According to DFT-LDA, Pd9InSn2 [P-3m1] has a density of states within about 0.4 eV of the Fermi energy of 0.642 states/eV per atom.
At the TM level, Ba2SrCu3O6 [C2/m] shows a density of states within about 0.4 eV of the Fermi energy of 0.218 states/eV per atom.
According to DFT (PBEsol), TiNb2Al9 [Fmmm] (at 2.5 GPa) has a density of states within about 0.4 eV of the Fermi energy of 0.280 states/eV per atom.
According to HSE06 hybrid DFT, Mg2CuAgAl2 [C2/m] has a density of states within about 0.4 eV of the Fermi energy of 0.222 states/eV per atom, a frequency of the highest optical mode at Γ in the computed cell of 411.6 cm^-1 and a MgCuAl–MgAgAl mixing energy (Imma endmembers as reference) of 6.574 meV per atom.
At the HSE12s level, NbVSe5 [C2] shows a density of states within about 0.4 eV of the Fermi energy of 0.266 states/eV per atom.
At the r2SCAN meta-GGA level, Ir2SbAsTe2 [Pm] shows a density of states within about 0.4 eV of the Fermi energy of 0.062 states/eV per atom, a frequency of the highest optical mode at Γ in the computed cell of 249.0 cm^-1 and an IrAsTe–IrSbTe mixing energy (Pmn21 endmembers as reference) of 23.79 meV per atom.
According to DFT (PBEsol), LaCo4Al [Cmmm] has a density of states within about 0.4 eV of the Fermi energy of 1.289 states/eV per atom, a spin polarization around the Fermi energy of -56.55 % and a maximum site-projected spin moment of 1.107 Bohr magnetons.
According to r2SCAN meta-GGA, CaZn2GaAl [C2] has a density of states within about 0.4 eV of the Fermi energy of 0.325 states/eV per atom.
At the DFT (PBEsol) level, Pt2AlGe [Pmc21] shows a density of states within about 0.4 eV of the Fermi energy of 0.247 states/eV per atom, a Voigt–Reuss–Hill shear modulus of 60.39 GPa, a VRH-averaged elastic modulus E of 161.8 GPa, a frequency of the highest optical mode at Γ in the computed cell of 353.4 cm^-1, a Poisson's ratio (Hill) of 0.340 and a longitudinal acoustic velocity (polycrystalline average) of 4.392 km s⁻¹.
According to TASK, Ag6BiSb [Pmm2] has a density of states within about 0.4 eV of the Fermi energy of 0.226 states/eV per atom.
According to r2SCAN meta-GGA, La4Pt2Zn3Ag3 [Fmm2] has a density of states within about 0.4 eV of the Fermi energy of 0.667 states/eV per atom.
At the r2SCAN+D3(BJ) level, ordered CdNSe1.5S1.5 [P1] shows a density of states within about 0.4 eV of the Fermi energy of 0.179 states/eV per atom, a frequency of the highest optical mode at Γ in the computed cell of 793.8 cm^-1 and a CdNSe3–CdNS3 mixing energy (R-3 endmembers as reference) of -3.177 meV per atom.